Computed values

formula	space group	system	functional	remark	result
CdHg3Te4	I-42m	+1% biaxial strain in the (100) plane	DFT (r2SCAN)	-	volume 35.6 Å3/atom
InAl4As4Sb	I-4m2, tetragonal	+2.4% (001) biaxial strain	hybrid DFT (HSE06)	-	a 4.240 Å; cell length c 28.59 Å; density 4.162 g/cc; mean NN distance 2.530 Å; shortest bond length from In to its first coordination sphere 2.635 Å; maximum first-shell In–neighbour separation r_max 2.635 Å
SiGe	P-4m2, tetragonal	+0.5% (100) biaxial strain	DFT (r2SCAN)	-	volume 21.5 Å3/atom
KAlSe2	I-42d, tetragonal	-	G0W0+BSE	-	real part of the complex refractive index at 589 nm with excitonic effects 2.253
Nb2ZrTaW4Si4	Amm2, orthorhombic	-	PET-MAD-S 1.6 (machine-learned potential)	-	formation energy from the elements -0.40 eV/atom
C14H10N4S4	C2/m, monoclinic	-	HSE06+D3(BJ)	-	electronic density of states near the Fermi level (within about 0.4 eV) 0.129 states/eV per atom
Ga2Al3P5	R3m, rhombohedral	uniaxial [11-20] strain of +3.6%	PET-MAD-S 1.6 (machine-learned potential)	-	volume 20.8 Å3/atom
HfTi2Pt4Sb4	Ama2	-	PET-OMat-S (machine-learned potential)	-	formation energy from the elements -0.75 eV/atom
Ti4GaS8	F-43m, cubic	-	hybrid DFT (HSE06)	-	electronic density of states near the Fermi level (within about 0.4 eV) 0.406 states/eV per atom
Ga4SbBi3	R3m, rhombohedral	-	PET-MAD-S 1.6 (machine-learned potential)	without LO-TO splitting	highest phonon wavenumber at q = 0 (without LO–TO splitting) 205 cm-1
VPd6Au2	C2/m, monoclinic	shear strain of +4.5% between the [001] and [010] directions	hybrid DFT (HSE06)	-	magnetic moment per atom 0.22 Bohr magnetons per atom
LuMn2Si2	I4/mmm, tetragonal	-	DFT-PBEsol	-	magnetic moment per atom 0.67 Bohr magnetons per atom
MoNi7	Fm-3m, cubic	-	MACE-MPA-0 (machine-learned potential)	-	volume 11.4 Å3/atom
L12 CrPt3	Pm-3m	-	DFT-PBEsol	-	electronic density of states near the Fermi level (within about 0.2 eV) 1.181 states/eV per atom; mean Fermi velocity ⟨v_F⟩ 2.991 10⁵ m/s; spin polarization around the Fermi energy 58.36 %; modulus of rigidity (Hill average) 114.0 GPa; modulus of elasticity (Hill average) 299.2 GPa; second-order elastic constant C11 382.9 GPa
Ga3Cu3SeS5	P31m, trigonal	-	DFT (r2SCAN)	-	computed minimum direct energy gap 0.779 eV
ScZr2Au3Al3	Amm2, orthorhombic	-	r2SCAN+SOC	-	electronic density of states near the Fermi level (within about 0.2 eV) 0.363 states/eV per atom
YAgSeTe	R-3m, rhombohedral	lattice parameters set to LaAgSeTe values	DFT (r2SCAN)	-	average electron effective mass 0.60 m0
Cd2Mn2SSe3	P1	-	LDA+U	-	largest local spin magnetic moment μ_spin 4.293 μ_B
NiCu2	Cmmm, orthorhombic	lattice parameters set to NiAu2 values	DFT (r2SCAN)	-	mean NN distance 2.669 Å; average Cu-site bond length (12 nearest neighbors) 2.799 Å
epsilon-diindium trisulfide	-	uniaxial [0001] strain of +0.75%	DFT (LDA)	doubtful: the gap is so narrow that the bands may be inverted	hole effective mass (harmonic mean over directions) 0.654 m0
NaIn3Sb2Te2	P-4m2, tetragonal	-	DFT-PBEsol	doubtful: the gap is so narrow that the bands may be crossed or inverted	computed bandgap 0.08 eV
Rb2CdPb	Cmcm, orthorhombic	-	hybrid DFT (HSE06)	-	a 11.64 Å; unit-cell edge length b 8.864 Å; cell length c 6.861 Å; density 4.604 g/cc; mean NN distance 3.407 Å
MgCdGe2As4	P1	-	SevenNet-l3i5+D3(BJ) (machine-learned potential)	-	formation energy from the elements -0.14 eV/atom
CrB3	R-3m, rhombohedral	-	SCAN	-	electronic density of states near the Fermi level (within about 0.2 eV) 0.336 states/eV per atom